Calculated properties

monoclinic In$_{3}$AsP$_{2}$ (Cc), (010) slab, terminated by In$_{2}$AsP over In$_{2}$P$_{2}$ by r²SCAN+rVV10 -> surface energy 0.77 J m⁻²
trigonal Ba$_{2}$MgIn$_{6}$ (P$\bar{3}$m1), (10$\bar{1}$0) slab, terminated by In over Ba by r2SCAN -> surface energy 0.51 J m⁻²
triclinic Ge$_{4}$Se$_{3}$S (P$\bar{1}$), (001) slab, terminated by 2 Ge over SeS by r²SCAN+rVV10 -> surface energy 0.26 J m⁻²
L21 Co$_{2}$ZrSn, (100) slab, terminated by half a layer of Co over ZrSn by r2SCAN -> surface energy 2.29 J m⁻²
Mg3Se2S (Cc), (010) surface, ending in Mg2SeS over Mg2Se2 by r²SCAN+rVV10 -> surface energy 0.69 J m⁻²
C15 CaNi$_{2}$ (Fd$\bar{3}$m), (111) slab, terminated by half a layer of Ni over Ca by r2SCAN -> surface energy 1.18 J m⁻²
tetragonal Sc$_{2}$Co (I4/mcm), (211) slab, terminated by Co over Sc by r2SCAN -> surface energy 1.15 J m⁻²
tetragonal Mg$_{5}$TeSe$_{4}$ (I$\bar{4}$m2), (100) slab, terminated by Mg$_{5}$TeSe$_{4}$ over Mg$_{5}$TeSe$_{4}$ by r²SCAN+rVV10 -> surface energy 0.58 J m⁻²